Calculated properties

| Formula | Case | Theory | Remark | Result |
|---|---|---|---|---|
| w-aluminum nitride | Ca(Al)-C(N) complex, +1 charge state, S = 1/2, symmetry close to Cs | HSE06 hybrid DFT | this charge is never the stable one | net spin on all the Al atoms -0.01 electrons; net spin on all the C atoms -0.01 electrons; net spin on all the Ca atoms 0.05 electrons; net spin on all the N atoms 0.96 electrons |
| a-InGaZnO (In:Ga:Zn = 2:1:3) | O atom (bonded to 4 Zn; 3.04 Å from the defect) at an O vacancy holding one H (charge +1; as H on metal; the missing O was bonded to 2 In and 2 Zn; nearest metals Zn at 2.0 Å, In at 2.3 Å, In at 2.3 Å, Zn at 3.0 Å and Zn at 3.1 Å) | r2SCAN meta-GGA | such values missed their lab check; a learned potential made the glass | quadrupole coupling C_Q of ¹⁷O -2.88 MHz; field-gradient asymmetry η 0.38 |